DFT results

layer-ordered wurtzite AlN with Sc on 16.7% of cation sites, filling one basal plane after the next adjacent one, no applied stress or strain, modeled with an Al₄₀Sc₈N₄₈ cell; HSE06 (remark: the same calculation in r2SCAN+rVV10 missed its lab check); electromechanical coupling coefficient k_t² 8.1 %
bare cobalt(0001), MoOCl4 adsorbed, cell footprint 0.84 nm²; optB88-vdW//r²SCAN+rVV10 (remark: not checked against measurements; the adsorbed molecule has a nearly broken bond); energy of molecular adsorption, with negative values meaning bound -3.43 eV
one O-for-Al substitution 2.3 Å deep in θ-CuAl₂(001) with Al termination, O displaced from the lattice site after relaxation; RPBE on rescaled rev-vdW-DF2 geometries (remark: the same calculation in rev-vdW-DF2 missed its lab check on pure metals; metastable, as the impurity lies lower away from the site); substitution energy of O for Al (O referenced to gas-phase H₂O minus H₂, Al to solid Al) 0.01 eV; segregation energy ΔE_seg referenced to a like site 4.7 Å beneath the surface (negative values favour this site) 0.13 eV
NbOI₂-type NbOCl₂ monolayer, at +2% strain along the halogen-bridged axis with the other axis held, uniform polarization reversal at fixed lattice; r²SCAN+rVV10 (remark: not checked against measurements); switching barrier 18.91 meV per 8-atom cell
the gas-phase dissociative electron attachment e⁻ + Co(CO)2(NO)(CNMe) → Co(CO)2(NO)⁻ + CNMe, CNMe: methyl isocyanide; B2GP-PLYP-D3(BJ)//ωB97X-D3(BJ) (remark: not checked against measurements); thermochemical threshold at 0 K 0.14 eV
Ta₂N (ditantalum nitride) (P3̄m1, trigonal), randomly distributed substitutional C on N sites, c = 3.0/100 per lattice site, or 9% relative to N sites only; PBEsol; mass density 15.7 g/cm3; volumetric strain with respect to the ideal crystal with an equal number of sites (error bar of at least 0.5 percentage points) 0.2 %
Fe_6 on clean Ti-terminated TiN(111), unreacted on the surface; PBEsol (remark: the same calculation in r2SCAN+rVV10 missed its lab check; the slab's magnetism may be an artefact; its magnetic state differs between methods); energy of the heaped or upright form less the flat-lying form 0.43 eV
nitrogen-on-oxygen substitutional defect in amorphous indium-gallium-zinc oxide (In:Ga:Zn molar ratio of 5:1:6), charge +1, as N bonded to an O, with O bonded to Zn at 2.02 Å, Zn at 2.12 Å, Zn at 2.39 Å, In at 2.55 Å, and N bonded to Zn at 1.96 Å, Zn at 1.99 Å, Zn at 2.02 Å, Zn at 2.06 Å; r2SCAN (remark: a learned potential made the glass; the holes would rather be in the valence band); oxygen–nitrogen bond length 1.641 Å; maximum harmonic wavenumber ν̃_max of the defect atoms, host held fixed 617 cm⁻¹; Bader charge of that O -0.89 e; Bader charge of that N -1.00 e
Ge (Fd-3m) with Ga on 0.463% of the Ge sites (2.0×10²⁰ cm⁻³), periodic array of neutral dopants, at the undoped r2SCAN lattice, site symmetry -43m; r2SCAN (remark: not checked against measurements); mean nearest-neighbour distance of gallium 2.429 Å; off-site displacement of the gallium atom 0.00 Å; average nearest-neighbor distance of the replaced atom in the undoped crystal 2.458 Å
amorphous-phase Ga₂O₃, Ga atom (bonded to 4 O; to 5 O without the defect; 3.90 Å from the defect) at an O vacancy (charge +2; the missing O was bonded to 3 Ga; nearest metals Ga at 1.9 Å, Ga at 2.0 Å, Ga at 2.1 Å, Ga at 2.7 Å and Ga at 2.9 Å); r2SCAN (remark: not checked against measurements; a learned potential made the glass; without the cell's charged background, about 0.2 eV higher per unit of positive charge; with the core hole its sign may differ); Ga 1s XPS binding energy shift (initial-state approximation) referenced to the mean of all Ga sites in the defect-free film 0.10 eV; Ga 1s binding energy shift in the initial-state approximation, relative to the same atom without the defect 0.22 eV
polar orthorhombic (Pca21) HfO₂ with Ti on 12.5% of the cation sites, (111) epitaxial film, +2% biaxial strain, alloy modeled by one Hf₂₈Ti₄O₆₄ SQS; r²SCAN+rVV10; volume/cation 33.42 Å³; mean polar off-site displacement of the anion sublattice from fluorite 0.225 Å; in-plane film stress, averaged over the two in-plane directions (tensile > 0) 4.7 GPa
amorphous SiO₂ surface bearing 4.1 OH groups per nm², reaction O-H* + Si2Cl6 → O-Si(SiCl3)Cl2* + HCl, cell footprint 1.45 nm²; r²SCAN+rVV10 (remark: this method missed its lab check on barriers; one patch of a glass that a learned potential made; the saddle may be that of another motion; the slab has a lower form); ΔE‡ (from the adsorbed state) 0.79 eV; transition-state energy referenced to the reactants at infinite separation 0.02 eV